Computed values

1. hexagonal TmCo6Si4 (P-6m2): DFT (r2SCAN) bulk modulus K 198 GPa
2. rhombohedral CdIn4As4S (R3m): r²SCAN+rVV10 bulk modulus K 60 GPa
3. monoclinic ZrMoO4 (P2/c): r²SCAN+U+rVV10 bulk modulus K 212 GPa
4. tetragonal Rb2MgSnTe4 (I-42m): r²SCAN+rVV10 bulk modulus K 20 GPa
5. orthorhombic MnNi2 (Immm): DFT (r2SCAN) bulk modulus K 166 GPa
6. monoclinic RbSc2Cl6 (C2/m): DFT (r2SCAN) bulk modulus K 19 GPa
7. TaVW (P4/nmm): DFT (r2SCAN) bulk modulus K 231 GPa
8. trigonal Pd2Au7 (P-31m): DFT (r2SCAN) bulk modulus K 161 GPa